Calculated properties

bare W(110) slab, reaction MoCl5 → MoCl4* + Cl* at a full inhibitor layer of pinacolborane (bound by HBpin → BC6H12O2* + ½ H2; 2.7 per nm²), 10 Pa gas pressure, 1.48 nm² cell by transition-state theory on optB88-vdW//r2SCAN+rVV10 (remark: not checked against measurements; each molecule is taken to wait as the bound ion; from a constrained structure, not a true saddle; the inhibitors move aside, over an unknown barrier; the rate leaves out the wait in a deeper state, so may be far too fast; the top may be a constrained point on the way into the layer; with estimated vibrations) -> log10 k<sub>r</sub> (reverse reaction, k<sub>r</sub> in s⁻¹) at 400 °C -7.2, log10 of the fraction of impinging molecules that react at 400 °C -0.6
clean TiN(100), reaction Ru(EtCp)2 → C14H17Ru* + H* (by C-H scission, on the surface's metal atoms; Ru(EtCp)2 = bis(ethylcyclopentadienyl)ruthenium) at a full inhibitor layer of diethyl disulfide (bound by Et2S2 → 2 C2H5S*; 2.8 per nm²), less one molecule per cell,, 10 Pa gas pressure, 1.78 nm² cell by transition-state theory on rev-vdW-DF2//r2SCAN+rVV10 (remark: not checked against measurements; other bonds change too; with estimated vibrations) -> log10 k<sub>r</sub> (reverse reaction, k<sub>r</sub> in s⁻¹) at 250 °C 12.9
bare Ru(0001), reaction C7H18NSi* → CH2* + C6H16NSi* at a full inhibitor layer of (diethylamino)trimethylsilane (bound by SiMe3(NEt2) → SiC7H18N* + ½ H2; 1.9 per nm²), 1.57 nm² cell by transition-state theory on rev-vdW-DF2//r2SCAN+rVV10 (remark: r2SCAN+rVV10 missed its lab check on layers' densities and losses; the products may lie far above their lowest places; with estimated vibrations) -> log10 k<sub>r</sub> (reverse reaction, k<sub>r</sub> in s⁻¹) at 250 °C 9.3
bare Cu(111), reaction HfCp(OMe)3 → Hf(OMe)3* + C5H5* (HfCp(OMe)3 = (cyclopentadienyl)trimethoxohafnium), 0.88 nm² cell, gas at 10 Pa by transition-state theory on r2SCAN+rVV10 (remark: this method missed its lab check on sticking probabilities; crowded by its periodic images) -> log10 k<sub>r</sub> (reverse reaction, k<sub>r</sub> in s⁻¹) at 250 °C -0.4
OH-terminated monoclinic HfO<sub>2</sub>(-111) (2.3 terminal and 2.3 bridging OH nm⁻²), reaction [C4H9S]* + HfCl4 → Cl* + [C4H9S]HfCl3* at a full inhibitor layer of butanethiol (bound by BuSH + OH* → C4H9S* + H2O; 3.8 per nm²), 10 Pa gas pressure, 1.31 nm² cell by transition-state theory on r2SCAN+rVV10 (remark: not checked against measurements; from a constrained structure, not a true saddle; in the adsorbed product the ligand only bridges to the surface; the top may be a constrained point on the way into the layer; the top of the way in, as none of the reaction's own was located; with estimated vibrations) -> log10 k<sub>r</sub> (reverse reaction, k<sub>r</sub> in s⁻¹) at 250 °C -0.2